We ran r2SCAN on the (210) surface of AgScF₆ (Fm-3m) and found that its specific surface energy is 0.6 J m-2.

When the (001) surface of Cu₂NiCl₆ (C2/m) is calculated with r²SCAN+U, the specific surface energy is 0.0 J m-2.

We ran r²SCAN+rVV10 on the (110) surface of CsEuMgF₆ (Imma) (remark: perhaps lowered by a distortion) and found that its specific surface energy is 0.6 J m-2.

When the (001) surface of Mn₃Ir₇Al₆ (P4mm) is calculated with r2SCAN, the specific surface energy is 1.8 J m-2.

We ran r²SCAN+rVV10 on the (110) surface of Cu₃ZnTe₄ (I-42m) and found that its specific surface energy is 0.5 J m-2.

We ran r2SCAN on the (210) surface of CaF2 (P42/mnm) and found that its specific surface energy is 0.6 J m-2. In the lab, CaF2 (Fm-3m) shows a surface energy of 0.45 J/m² (298 K).

We ran r²SCAN+D4 on the (10-17) surface of As₂PoTe₂ (R-3m) and found that its specific surface energy is 0.2 J m-2.

We ran r2SCAN on the (111) surface of V6Fe12Ga5Ge (Cmmm) and found that its specific surface energy is 2.3 J m-2.